DFT results

amorphous indium gallium zinc oxide with an atomic ratio of In:Ga:Zn = 4:1:1, In atom (neighbours O at 2.12, 2.13, 2.15, 2.16 and 2.19 Å; H at 1.94 Å; nearest metal In at 2.98 Å; 1.94 Å from the defect) at an O vacancy holding one H (charge +1; as H on metal; the missing O was bonded to 4 In; nearest metals In at 2.1 Å, In at 2.3 Å, In at 2.5 Å, In at 2.6 Å and Ga at 3.3 Å); r2SCAN ΔSCF (remark: not checked against measurements; a learned potential made the glass; without the cell's charged background, about 0.2 eV higher per unit of positive charge); ΔE<sub>B</sub>(In 3d) with respect to the pristine-film In average 0.19 eV
amorphous In-Ga oxide (In:Ga = 2:1), In atom (with a share of the trapped electrons; neighbours O at 2.17, 2.17, 2.24, 2.27 and 2.33 Å; H at 2.38 Å; nearest metal In at 3.09 Å; 1.96 Å from the defect) at an O vacancy holding one H (charge -1; as H on metal; the missing O was bonded to 2 In and 2 Ga; nearest metals In at 1.6 Å, In at 2.0 Å, Ga at 2.2 Å, Ga at 3.0 Å and Ga at 3.3 Å); r2SCAN ΔSCF (remark: not checked against measurements; a learned potential made the glass; it may ionize in a larger cell; metals trap two of the electrons, and in HSE06 such forms are almost never as stable as charge +1; includes a lasting rearrangement of the glass; without the cell's charged background, about 0.2 eV higher per unit of positive charge); ΔE<sub>B</sub>(In 3d) with respect to the pristine-film In average -0.44 eV
amorphous indium gallium zinc oxide with an atomic ratio of In:Ga:Zn = 5:1:3, nearest metal to an H on metal at an O vacancy holding two H (charge +2); LAK ΔSCF on r2SCAN geometries (remark: not checked against measurements; a learned potential made the glass; without the cell's charged background, about 0.2 eV higher per unit of positive charge; some sites include a lasting rearrangement of the glass); mean In 3d core-level binding-energy shift over 5 In sites (relative to the In mean in the defect-free film) 0.28 eV; ΔE<sub>B</sub>(In 3d) relative to the In average in the defect-free film (minimum of 5 In sites) 0.02 eV; In 3d core-level binding energy shift relative to the In average in the defect-free film (maximum over 5 sites where the atom is In) 0.74 eV
amorphous indium gallium zinc oxide with an atomic ratio of In:Ga:Zn = 3:1:2, In atom (with a share of the trapped electrons; neighbours O at 2.15, 2.17 and 2.41 Å; nearest metal Zn at 2.99 Å; 1.99 Å from the defect) at an O vacancy holding one H (charge -1; as H on metal; the missing O was bonded to 1 In and 3 Zn; nearest metals Zn at 1.7 Å, Zn at 1.9 Å, In at 2.0 Å, Zn at 2.1 Å and Zn at 3.3 Å); LAK ΔSCF on r2SCAN geometries (remark: not checked against measurements; a learned potential made the glass; it may ionize in a larger cell; metals trap two of the electrons, and in HSE06 such forms are almost never as stable as charge +1; without the cell's charged background, about 0.2 eV higher per unit of positive charge); ΔE<sub>B</sub>(In 3d) with respect to the pristine-film In average -0.66 eV
a-In-Zn-O (cation ratio In:Zn = 2:1), In atom (neighbours O at 2.01, 2.04, 2.08, 2.22 and 2.34 Å; nearest metal In at 3.23 Å; 3.64 Å from the defect) at an O vacancy (charge +2; the missing O was bonded to 4 In and 1 Zn; nearest metals Zn at 2.3 Å, In at 2.4 Å, In at 2.4 Å, In at 2.5 Å and In at 2.8 Å); r2SCAN ΔSCF (remark: not checked against measurements; a learned potential made the glass; includes a lasting rearrangement of the glass; without the cell's charged background, about 0.2 eV higher per unit of positive charge); ΔE<sub>B</sub>(In 3d) with respect to the pristine-film In average -0.13 eV
amorphous indium gallium zinc oxide with an atomic ratio of In:Ga:Zn = 1:2:1, In atom (neighbours O at 2.13, 2.15, 2.17, 2.24, 2.31, 2.37 and 2.59 Å; nearest metal Ga at 3.00 Å), pristine structure from quench run 5; LAK ΔSCF on r2SCAN geometries (remark: not checked against measurements; a learned potential made the glass); ΔE<sub>B</sub>(In 3d) with respect to the pristine-film In average -0.11 eV
a-In-Zn-O (cation ratio In:Zn = 5:1), In atom (with a share of the trapped electrons; neighbours O at 2.20, 2.24, 2.25 and 2.26 Å; nearest metal In at 2.98 Å; 2.81 Å from the defect) at interstitial H (charge -1; as a hydroxyl; nearest metals Zn at 2.5 Å, Zn at 2.7 Å, In at 2.8 Å, In at 2.8 Å and In at 2.9 Å); LAK ΔSCF on r2SCAN geometries (remark: not checked against measurements; a learned potential made the glass; it may ionize in a larger cell; metals trap two of the electrons, and in HSE06 such forms are almost never as stable as charge +1; without the cell's charged background, about 0.2 eV higher per unit of positive charge); ΔE<sub>B</sub>(In 3d) with respect to the pristine-film In average 0.08 eV
a-In-Ga-O (cation ratio In:Ga = 3:1), In atom (with a share of the trapped electrons; neighbours O at 2.18, 2.22, 2.24 and 2.26 Å; nearest metal In at 2.94 Å; 1.61 Å from the defect) at an O vacancy (charge 0; the missing O was bonded to 3 In; nearest metals In at 1.6 Å, In at 1.8 Å, In at 2.3 Å, Ga at 3.6 Å and In at 3.8 Å); LAK ΔSCF on r2SCAN geometries (remark: not checked against measurements; a learned potential made the glass); ΔE<sub>B</sub>(In 3d) with respect to the pristine-film In average -0.20 eV
amorphous Al2O3 on amorphous In3GaZn2O8, In atom (bonded to 4 O at 2.01 to 2.18 Å; 2.3 Å from the defect's centre; 1.1 Å into the amorphous In3GaZn2O8 from the interface) at an O vacancy (charge +2; 0.6 Å into the amorphous In3GaZn2O8 from the interface) in a stack; r2SCAN ΔSCF on HSE06 geometries (remark: atoms' shifts narrowly missed their lab check; one small model of the interface; includes a wider rearrangement of the stack; atoms move off their sites); indium 3d binding energy minus its average over the interior of the amorphous In<sub>3</sub>GaZn<sub>2</sub>O<sub>8</sub> lacking the defect 0.99 eV
amorphous indium gallium zinc oxide with an atomic ratio of In:Ga:Zn = 2:2:1, metal with a share of the trapped electrons at interstitial H (charge -1; with two electrons trapped on metals); HSE06 ΔSCF on r2SCAN geometries (remark: not checked against measurements; a learned potential made the glass; without the cell's charged background, about 0.2 eV higher per unit of positive charge; some sites may ionize in a larger cell; some sites aren't minima in HSE06; some sites include a lasting rearrangement of the glass; most sites are probably less stable than at charge +1); mean In 3d core-level binding-energy shift over the 19 sites bonded to 4 O (relative to the In mean in the defect-free film) -0.45 eV
amorphous indium gallium zinc oxide with an atomic ratio of In:Ga:Zn = 1:1:4, In atom (with a share of the trapped electrons; neighbours O at 2.12, 2.19 and 2.23 Å; nearest metal Zn at 2.57 Å; 3.89 Å from the defect) at an O vacancy holding one H (charge -1; as H on metal; the missing O was bonded to 1 In and 3 Zn; nearest metals Zn at 1.7 Å, Zn at 1.9 Å, Zn at 2.0 Å, In at 2.4 Å and Zn at 3.6 Å); LAK ΔSCF on r2SCAN geometries (remark: not checked against measurements; a learned potential made the glass; it may ionize in a larger cell; metals trap two of the electrons, and in HSE06 such forms are almost never as stable as charge +1; includes a lasting rearrangement of the glass; without the cell's charged background, about 0.2 eV higher per unit of positive charge); ΔE<sub>B</sub>(In 3d) with respect to the pristine-film In average -0.51 eV
InGaZnO<sub>4</sub> quenched into the amorphous state at 3 K ps⁻¹, nearest metal to an H on metal at interstitial H (charge -1); r2SCAN ΔSCF (remark: not checked against measurements; a learned potential made the glass; without the cell's charged background, about 0.2 eV higher per unit of positive charge; most sites include a lasting rearrangement of the glass; most sites probably have a lower form); mean In 3d core-level binding-energy shift over 8 In sites (relative to the In mean in the defect-free film) -0.12 eV; ΔE<sub>B</sub>(In 3d) relative to the In average in the defect-free film (minimum of 8 In sites) -0.35 eV; In 3d core-level binding energy shift relative to the In average in the defect-free film (maximum over 8 sites where the atom is In) 0.55 eV; In 3d core-level binding energy shift relative to the In average in the defect-free film, averaged over the 3 sites bonded to 4 O and 1 H -0.21 eV; In 3d core-level binding energy shift relative to the In average in the defect-free film, averaged over the 4 sites bonded to 5 O and 1 H -0.22 eV
amorphous In-Ga-Zn oxide (In:Ga:Zn = 2:3:1), In atom (neighbours O at 2.04, 2.13, 2.18, 2.20, 2.33 and 2.63 Å; nearest metal Ga at 3.21 Å), defect-free, quenched sample 4; LAK ΔSCF on r2SCAN geometries (remark: not checked against measurements; a learned potential made the glass); ΔE<sub>B</sub>(In 3d) with respect to the pristine-film In average 0.11 eV
amorphous InGaZnO<sub>4</sub> with an amorphous SiO<sub>2</sub> overlayer (model #2), In atom (bonded to 4 O at 2.03 to 2.22 Å; 2.9 Å from the defect's centre; 5.7 Å into the amorphous InGaZnO4 from the other interface) at an O vacancy with added Cl (charge +1; 6.4 Å into the amorphous InGaZnO4 from the interface) in a stack; PBEsol ΔSCF on HSE06 geometries (remark: atoms' shifts narrowly missed their lab check; one small model of the interface; includes a wider rearrangement of the stack); In 3d BE shift vs. the same atom without the defect -0.13 eV; initial-state part of the defect-induced In 3d BE shift (same atom, with vs. without the defect) -0.10 eV; final-state (screening) contribution to the In 3d binding energy shift relative to the same atom in the defect-free structure -0.03 eV
amorphous indium gallium zinc oxide with an atomic ratio of In:Ga:Zn = 2:1:3, In atom (with a share of the trapped electrons; neighbours O at 2.16, 2.18, 2.23 and 2.39 Å; nearest metal Zn at 2.67 Å; 2.56 Å from the defect) at an O vacancy holding one H (charge -1; as H on metal; the missing O was bonded to 3 In; nearest metals In at 2.1 Å, In at 2.6 Å, In at 2.6 Å, Ga at 2.6 Å and Ga at 3.1 Å); HSE06 ΔSCF on r2SCAN geometries (remark: not checked against measurements; a learned potential made the glass; the structure isn't a minimum in HSE06; it may ionize in a larger cell; metals trap two of the electrons, and in HSE06 such forms are almost never as stable as charge +1; without the cell's charged background, about 0.2 eV higher per unit of positive charge); ΔE<sub>B</sub>(In 3d) with respect to the pristine-film In average -1.04 eV
amorphous indium gallium zinc oxide with an atomic ratio of In:Ga:Zn = 3:1:1, In atom (neighbours O at 2.10, 2.14, 2.17, 2.19, 2.35 and 2.43 Å; nearest metal Ga at 2.87 Å; 2.62 Å from the defect) at interstitial H (charge +1; as a hydroxyl; nearest metals Zn at 2.3 Å, In at 2.6 Å, In at 2.6 Å, In at 2.6 Å and In at 3.0 Å); LAK ΔSCF on r2SCAN geometries (remark: not checked against measurements; a learned potential made the glass; the structure isn't a minimum in HSE06; includes a lasting rearrangement of the glass; without the cell's charged background, about 0.2 eV higher per unit of positive charge); ΔE<sub>B</sub>(In 3d) with respect to the pristine-film In average 0.72 eV